DFT results

HSE06 ΔSCF on r2SCAN+rVV10 geometries predicts that an F atom (in F2Si; bonded to Si; one of 2 alike) of reacted SiF2 (turned into F2HOSi (with OH from the slab, on Si)) on Si(100)-(2×1), with one OH and one H on each dimer, and every OH on the same side of the row (coverage 0.85 per nm²) (remark: not checked against measurements; the surface is metastable, as it has a lower form; other products may be lower) has a F 1s XPS chemical shift referenced to the F atom bonded to Si in the free SiF2 molecule of -2.41 eV.
PBEsol ΔSCF on r2SCAN+rVV10 geometries predicts that an F atom (in FS; bonded to S) of reacted SF4 (split into FS (on Ti) and 3 × F (on Ti)) on bare (100) face of TiN (surface coverage 0.86 nm⁻²) (remark: not checked against measurements; other products may be lower) has a ΔE_B(F 1s) + Φ(adsorbate-free surface), relative to the average over 4 F bonded to S in gaseous SF4 of -6.33 eV.
HSE06 ΔSCF on r2SCAN geometries predicts that substitutional fluorine on the oxygen site paired with the oxygen vacancy in zircon-type ZrSiO4 (charge -1, atom: F with 2 Zr at 2.09 to 2.28 Å, 1 O at 2.42 Å and 1 Si at 2.42 Å, part of the defect) (remark: such values missed their lab check, which had only other elements) has a F 1s core-level binding energy shift relative to substitutional F on the O site in charge state +1 of -3.58 eV.
r2SCAN ΔSCF on r2SCAN+rVV10 geometries gives an F atom (bonded to C, and to Hf of the surface) of intact adsorbed CH2F2 on hydroxylated m-HfO2(-111) with terminal and bridging OH coverages of 2.3 and 2.3 nm⁻² (surface coverage 0.76 nm⁻²) (remark: not checked against measurements) a F 1s XPS chemical shift referenced to the F atom bonded to C in the free CH2F2 molecule of -0.72 eV, an initial-state contribution to the F 1s core-level shift relative to F bonded to C in gas-phase CH2F2 of 1.17 eV and a screening contribution to the F 1s binding energy shift with respect to F bound to C in gaseous CH2F2 of -1.89 eV.